DFT results

DFT-PBEsol run on (100)-oriented tetragonal WRhPt surface [I4mm], 4.1 Å film finished: surface energy = 2.95 J/m2
SG4 run on (101̄0)-oriented hexagonal CaAuSb surface [P6₃mc], 8.1 Å film (remark: doubtful: it includes the strain energy of another functional's geometry) finished: surface energy = 0.87 J/m2
hybrid DFT (HSE06) run on (112̄0)-oriented trigonal BeCdSSe surface [P3m1], 9.5 Å film finished: surface energy = -0.05 J/m2
DFT-PBEsol run on RhPtGe [F-43m], (110) surface, 10.1 Å film finished: surface energy = 1.79 J/m2
DFT-PBEsol run on BaMg2As2 [I4/mmm], (100) surface, 12.9 Å film finished: surface energy = 0.95 J/m2
DFT-PBEsol run on RbK2P [Fm-3m], (110) surface, 14.0 Å film finished: surface energy = 0.30 J/m2
DFT-PBEsol run on (101̄0)-oriented hexagonal ScNiSn surface [P6̄2m], 6.2 Å film finished: surface energy = 1.64 J/m2
DFT (r2SCAN) run on (110)-oriented tetragonal ordered HgS₀.₅Se₀.₅ surface [I4̄2d], 12.7 Å film finished: surface energy = 0.20 J/m2
PBEsol+SOC run on Cr2B [I4/mcm], (100) surface, 5.1 Å film (remark: doubtful: it includes the strain energy of another functional's geometry) finished: surface energy = 4.73 J/m2
DFT (LDA) run on (010)-oriented monoclinic CaLa₂ZrO₆ surface [P2₁/c], 9.0 Å film (remark: doubtful: it includes the strain energy of another functional's geometry) finished: surface energy = 1.22 J/m2
r²SCAN+D4 run on monoclinic La₂Si₂O₇ (lanthanum disilicate) [C2/m], (110) slab, 11.4 Å film finished: surface energy = 0.95 J/m2
DFT (r2SCAN) run on (112̄0)-oriented trigonal ordered InP₀.₇₅As₀.₂₅ surface [P3m1], 10.5 Å film finished: surface energy = 0.60 J/m2
PBEsol+SOC run on (100)-oriented tetragonal TaCo₂Ni surface [I4̄m2], 3.6 Å film finished: surface energy = 2.98 J/m2
DFT (r2SCAN) run on NiAuSn4 [P21/c], (001) surface, 13.2 Å film finished: surface energy = 0.38 J/m2
PET-OMAD-S (machine-learned potential) run on (112̄0)-oriented rhombohedral HgBiAs surface [R3m], 4.0 Å film finished: surface energy = 0.32 J/m2
PBEsol+SOC run on (110)-oriented tetragonal VPdAu surface [I4mm], 3.9 Å film finished: surface energy = 1.95 J/m2
DFT (r2SCAN) run on (110)-oriented cubic Ta₂MoFe surface [Fm3̄m], 8.8 Å film finished: surface energy = 2.97 J/m2
DFT-PBEsol run on (100)-oriented triclinic KHSe₃ surface [P1̄], 12.6 Å film finished: surface energy = 0.19 J/m2
DFT-PBEsol run on (110)-oriented cubic CaYAgAl surface [F4̄3m], 12.8 Å film finished: surface energy = 0.96 J/m2
WC run on (101)-oriented tetragonal PdNiCu₄ surface [P4/mmm], 10.2 Å film (remark: doubtful: it includes the strain energy of another functional's geometry) finished: surface energy = 2.33 J/m2
rigid-ion Morse (force field) run on hexagonal MgO (magnesium oxide) [P6₃mc], (112̄0) slab, 6.5 Å film finished: surface energy = 1.25 J/m2 [measured: MgO (Fm-3m): mean surface energy 1.2 J/m² (298 K)]
DFT-PBEsol run on RuGeSi [P4/nmm], (100) surface, 10.2 Å film finished: surface energy = 1.43 J/m2
hybrid DFT (HSE06) run on (112̄0)-oriented rhombohedral ordered Mg₀.₂Cd₀.₈Te surface [R3m], 6.9 Å film finished: surface energy = 0.28 J/m2
PET-OMat-S (machine-learned potential) run on (112̄0)-oriented hexagonal CePdSb surface [P6₃/mmc], 9.1 Å film finished: surface energy = 0.85 J/m2